Simulation summary

* TiSnSe4 in C2/m, two-dimensional crystal, 1 monolayer: r2SCAN+D3(BJ) DOS near EF (about ±0.2 eV) 0.201 states/eV per atom
* Ta2NbC3 (001) in Cmcm, film thickness 8.9 Å: GGA-PBEsol DOS near EF (about ±0.2 eV) 0.358 states/eV per atom
* 3C-silver (311), film thickness 12.2 Å: r²SCAN DOS near EF (about ±0.2 eV) 0.255 states/eV per atom
* TiV2C2 in R-3m, (11-20) surface, 10.3 Å film: HSE03 DOS near EF (about ±0.2 eV) 0.393 states/eV per atom